Calculated properties

* PdPtHf₄ (space group P4/mmm, No. 123): PET-MAD-S 1.6 (machine-learned potential) Voigt–Reuss–Hill shear modulus 46.03 GPa, VRH Young's modulus 123.3 GPa, elastic stiffness coefficient c11 181.0 GPa, elastic stiffness coefficient c12 112.2 GPa, elastic stiffness coefficient c13 110.7 GPa, elastic stiffness coefficient c33 137.1 GPa
* AsP₃Te₆ (space group Cm, No. 8): rVV10 Voigt–Reuss–Hill shear modulus 17.81 GPa, VRH Young's modulus 44.19 GPa, max. Γ phonon freq. (computed cell) 267.8 cm^-1, mixing energy relative to As₂Te₃ and P₂Te₃ in the C2/m structure 2.952 meV atom⁻¹, isotropic Poisson ratio (VRH) 0.241
* AlGa₃N₂P₂ (space group P3m1, No. 156): PET-OMat-S (machine-learned potential) Voigt–Reuss–Hill shear modulus 58.74 GPa, VRH Young's modulus 148.6 GPa, elastic stiffness coefficient c11 185.1 GPa, elastic stiffness coefficient c12 63.18 GPa, elastic stiffness coefficient c13 55.81 GPa, elastic stiffness coefficient c33 232.6 GPa
* L12 PdNi₃: SevenNet-0 (machine-learned potential) Voigt–Reuss–Hill shear modulus 55.36 GPa, VRH Young's modulus 150.7 GPa, elastic stiffness coefficient c11 214.9 GPa, elastic stiffness coefficient c12 164.4 GPa, elastic stiffness coefficient c44 92.96 GPa, isotropic Poisson ratio (VRH) 0.361
* BaSrF4 (space group P4/mmm): PBEsol Voigt–Reuss–Hill shear modulus 29.58 GPa, VRH Young's modulus 77.41 GPa, elastic stiffness coefficient c11 104.8 GPa, elastic stiffness coefficient c12 47.73 GPa, elastic stiffness coefficient c13 47.17 GPa
* Ca2MgTeO6 (space group C2/m): PBEsol Voigt–Reuss–Hill shear modulus 68.99 GPa, VRH Young's modulus 176.7 GPa, isotropic Poisson ratio (VRH) 0.281, polycrystalline longitudinal sound velocity 6.979 km/s, isotropic aggregate VS 3.854 km/s
* YSrF₅ (space group P-1, No. 2): PBEsol Voigt–Reuss–Hill shear modulus 26.80 GPa, VRH Young's modulus 68.05 GPa, isotropic Poisson ratio (VRH) 0.269, polycrystalline longitudinal sound velocity 4.692 km/s, isotropic aggregate VS 2.636 km/s
* InAlZn₄La₆ (space group I4/mmm, No. 139): SevenNet-l3i5 (machine-learned potential) Voigt–Reuss–Hill shear modulus 15.62 GPa, VRH Young's modulus 42.27 GPa, elastic stiffness coefficient c11 77.03 GPa, elastic stiffness coefficient c12 21.95 GPa, elastic stiffness coefficient c13 44.02 GPa, elastic stiffness coefficient c33 57.31 GPa
* GaPt₂Mg (space group I4/mmm, No. 139): PET-OMat-S (machine-learned potential) Voigt–Reuss–Hill shear modulus 55.45 GPa, VRH Young's modulus 148.0 GPa, elastic stiffness coefficient c11 195.5 GPa, elastic stiffness coefficient c12 142.4 GPa, elastic stiffness coefficient c13 116.0 GPa, elastic stiffness coefficient c33 204.4 GPa
* TaTi₂ZrN₄ (space group P2/m, No. 10): SevenNet-0 (machine-learned potential) Voigt–Reuss–Hill shear modulus 89.27 GPa, VRH Young's modulus 241.5 GPa, isotropic Poisson ratio (VRH) 0.353, polycrystalline longitudinal sound velocity 6.865 km/s, isotropic aggregate VS 3.276 km/s, θD^el 499.7 K
* YAgMgCa (space group F-43m, No. 216): PET-OMat-S (machine-learned potential) Voigt–Reuss–Hill shear modulus 17.82 GPa, VRH Young's modulus 46.37 GPa, elastic stiffness coefficient c11 52.74 GPa, elastic stiffness coefficient c12 31.94 GPa, elastic stiffness coefficient c44 25.56 GPa, isotropic Poisson ratio (VRH) 0.301
* CsLiOsO4 (space group I-4): PBEsol Voigt–Reuss–Hill shear modulus 6.54 GPa, VRH Young's modulus 17.23 GPa, elastic stiffness coefficient c11 30.47 GPa, elastic stiffness coefficient c12 2.83 GPa, elastic stiffness coefficient c13 11.38 GPa
* PtRu₂Y₃ (space group P4/mmm, No. 123): PET-OMat-S (machine-learned potential) Voigt–Reuss–Hill shear modulus 40.74 GPa, VRH Young's modulus 108.9 GPa, elastic stiffness coefficient c11 185.4 GPa, elastic stiffness coefficient c12 68.43 GPa, elastic stiffness coefficient c13 81.02 GPa, elastic stiffness coefficient c33 164.6 GPa
* NiLa₂O₂ (space group I4/mmm, No. 139): HSE06 (remark: doubtful: the cell is unstable against strain in DFT) Voigt–Reuss–Hill shear modulus 55.06 GPa, VRH Young's modulus 139.3 GPa, elastic stiffness coefficient c11 198.1 GPa, elastic stiffness coefficient c12 88.80 GPa, elastic stiffness coefficient c13 55.77 GPa, elastic stiffness coefficient c33 126.1 GPa
* CsCl-type CsI: r2SCAN Voigt–Reuss–Hill shear modulus 7.47 GPa, VRH Young's modulus 18.62 GPa, elastic stiffness coefficient c11 24.19 GPa, elastic stiffness coefficient c12 6.21 GPa, elastic stiffness coefficient c44 6.60 GPa; vs observed: shear modulus 7.37 GPa (CsCl type, 286 K, Hill average of single-crystal elastic constants, ultrasonic pulse), Young's modulus 18 GPa (cubic, polycrystal, 293 K), C11 24.5 GPa (CsCl type, single crystal, 298 K), C12 6.36 GPa (single crystal, 298 K), C44 6.29 GPa (CsCl type, single crystal, 298 K)
* SnPdMg₅ (space group P4/mmm, No. 123): PET-MAD-S 1.6 (machine-learned potential) Voigt–Reuss–Hill shear modulus 29.76 GPa, VRH Young's modulus 74.83 GPa, elastic stiffness coefficient c11 92.75 GPa, elastic stiffness coefficient c12 24.03 GPa, elastic stiffness coefficient c13 39.14 GPa, elastic stiffness coefficient c33 72.33 GPa
* Cu2HgTiSSe3 (space group Cm): PBEsol Voigt–Reuss–Hill shear modulus 14.71 GPa, VRH Young's modulus 41.31 GPa, isotropic Poisson ratio (VRH) 0.404, polycrystalline longitudinal sound velocity 3.870 km/s, isotropic aggregate VS 1.552 km/s
* In₃B₂As₄Sb (space group R3m, No. 160): PET-MAD-S 1.6 (machine-learned potential) Voigt–Reuss–Hill shear modulus 23.97 GPa, VRH Young's modulus 63.91 GPa, elastic stiffness coefficient c11 83.17 GPa, elastic stiffness coefficient c12 39.43 GPa, elastic stiffness coefficient c13 51.65 GPa, elastic stiffness coefficient c33 152.8 GPa
* Y3PdAg2 (space group P-3m1): PET-OMAD-S (machine-learned potential) Voigt–Reuss–Hill shear modulus 29.73 GPa, VRH Young's modulus 79.16 GPa, elastic stiffness coefficient c11 120.6 GPa, elastic stiffness coefficient c12 61.66 GPa, elastic stiffness coefficient c13 53.17 GPa, elastic stiffness coefficient c33 127.2 GPa
* Hf₂SiGeO₈ (space group C222, No. 21): PBEsol Voigt–Reuss–Hill shear modulus 66.21 GPa, VRH Young's modulus 178.4 GPa, isotropic Poisson ratio (VRH) 0.348, polycrystalline longitudinal sound velocity 6.416 km/s, isotropic aggregate VS 3.101 km/s
* Al₂GaBAs₄ (space group P3m1, No. 156): PBEsol Voigt–Reuss–Hill shear modulus 43.80 GPa, VRH Young's modulus 110.9 GPa, elastic stiffness coefficient c11 135.8 GPa, elastic stiffness coefficient c12 50.52 GPa, elastic stiffness coefficient c13 37.62 GPa, elastic stiffness coefficient c33 190.4 GPa
* InAu₂Cu (space group P4/mmm, No. 123): PET-OMAD-S (machine-learned potential) Voigt–Reuss–Hill shear modulus 17.53 GPa, VRH Young's modulus 50.23 GPa, elastic stiffness coefficient c11 139.4 GPa, elastic stiffness coefficient c12 106.8 GPa, elastic stiffness coefficient c13 121.9 GPa, elastic stiffness coefficient c33 145.4 GPa
* Cd3Al3Sb3S2O (space group Cm): MACE-MPA-0 (machine-learned potential) Voigt–Reuss–Hill shear modulus 16.09 GPa, VRH Young's modulus 43.54 GPa, max. Γ phonon freq. (computed cell) 620.3 cm^-1, mixing energy relative to CdAlSbS and CdAlSbO in the R3m structure 5.062 meV atom⁻¹, isotropic Poisson ratio (VRH) 0.353, polycrystalline longitudinal sound velocity 3.923 km/s
* ordered AlP₀.₅As₀.₅ (space group R3m, No. 160): PET-MAD-S 1.6+D3(BJ) (machine-learned potential) Voigt–Reuss–Hill shear modulus 43.75 GPa, VRH Young's modulus 110.0 GPa, elastic stiffness coefficient c11 142.7 GPa, elastic stiffness coefficient c12 46.31 GPa, elastic stiffness coefficient c13 36.96 GPa, elastic stiffness coefficient c33 153.2 GPa
* ordered TaW₀.₅Mo₁.₅ (space group Amm2, No. 38): PET-MAD-S 1.6 (machine-learned potential) Voigt–Reuss–Hill shear modulus 85.82 GPa, VRH Young's modulus 223.1 GPa, isotropic Poisson ratio (VRH) 0.300, polycrystalline longitudinal sound velocity 4.623 km/s, isotropic aggregate VS 2.473 km/s, θD^el 323.4 K
* BaScPdCd (space group R3m): MACE-MPA-0 (machine-learned potential) Voigt–Reuss–Hill shear modulus 10.89 GPa, VRH Young's modulus 28.83 GPa, elastic stiffness coefficient c11 42.02 GPa, elastic stiffness coefficient c12 25.50 GPa, elastic stiffness coefficient c13 19.16 GPa, elastic stiffness coefficient c33 36.09 GPa
* Sc4SiSeS2 (space group P2/m): PET-OMat-S (machine-learned potential) Voigt–Reuss–Hill shear modulus 51.21 GPa, VRH Young's modulus 127.7 GPa, isotropic Poisson ratio (VRH) 0.247, polycrystalline longitudinal sound velocity 6.337 km/s, isotropic aggregate VS 3.673 km/s, θD^el 453.3 K
* PdMn₂Ge (space group P4/mmm, No. 123): PET-OMat-S (machine-learned potential) Voigt–Reuss–Hill shear modulus 50.04 GPa, VRH Young's modulus 128.5 GPa, elastic stiffness coefficient c11 120.6 GPa, elastic stiffness coefficient c12 79.62 GPa, elastic stiffness coefficient c13 80.38 GPa, elastic stiffness coefficient c33 190.8 GPa
* CuPbGeAs3 (space group P1): MACE-MPA-0 (machine-learned potential) Voigt–Reuss–Hill shear modulus 14.47 GPa, VRH Young's modulus 39.61 GPa, max. Γ phonon freq. (computed cell) 235.5 cm^-1, mixing energy relative to CuGe₂As₃ and CuPb₂As₃ in the Cc structure 3.158 meV atom⁻¹, isotropic Poisson ratio (VRH) 0.369, polycrystalline longitudinal sound velocity 3.346 km/s
* PdRuHf₂ (space group P4/mmm, No. 123): PET-OMat-S (machine-learned potential) Voigt–Reuss–Hill shear modulus 49.70 GPa, VRH Young's modulus 135.5 GPa, elastic stiffness coefficient c11 241.8 GPa, elastic stiffness coefficient c12 119.4 GPa, elastic stiffness coefficient c13 144.0 GPa, elastic stiffness coefficient c33 192.3 GPa
* ScAlO3 (space group R32): PET-OMAD-S (machine-learned potential) Voigt–Reuss–Hill shear modulus 104.1 GPa, VRH Young's modulus 267.3 GPa, elastic stiffness coefficient c11 369.1 GPa, elastic stiffness coefficient c12 157.1 GPa, elastic stiffness coefficient c13 128.0 GPa, elastic stiffness coefficient c33 304.2 GPa; vs observed: ScAlO3 (perovskite, Pnma): shear modulus 140 GPa (isotropic aggregate value)
* In₃Ga₃As₄Bi₂ (space group P3m1, No. 156): PET-MAD-S 1.6 (machine-learned potential) Voigt–Reuss–Hill shear modulus 24.90 GPa, VRH Young's modulus 64.10 GPa, elastic stiffness coefficient c11 84.62 GPa, elastic stiffness coefficient c12 33.13 GPa, elastic stiffness coefficient c13 29.41 GPa, elastic stiffness coefficient c33 99.08 GPa